Calculated properties

At the rev-vdW-DF2 level, HI2Sm (P6_3/mmc, hexagonal) (remark: 4f moments left out) shows a net moment of 0.00 μB per atom.
At the the tool for HSE06 with many-body dispersion level, BrTe (C2/m, monoclinic) (scheme: MBD-FI, parts: chains) shows a binding energy of chains in HSE06 without a dispersion term of -18 meV/Å.
At the r2SCAN level, lithium metaarsenate (LiAsO3) (R3c, rhombohedral) shows a bulk modulus of 179 GPa.
According to r2SCAN, the (150) surface of lanthanum gadolinium oxide (La2GdO3) (Immm, orthorhombic) has a work function of 2.74 eV.
At the r2SCAN level, the (113) surface of HoFeAl5 intermetallic (P4/mmm, tetragonal) shows a work function of 4.03 eV.
According to r2SCAN, Fe2Be intermetallic (I4/mcm, tetragonal) has a net moment of 1.64 μB per atom.
At the r2SCAN level, SSc2Te (R3m, rhombohedral) shows a net moment of 0.00 μB per atom.
According to r2SCAN, sodium lanthanum platinum oxide (Na2La2PtO6) (C2, monoclinic) has a net moment of 0.00 μB per atom.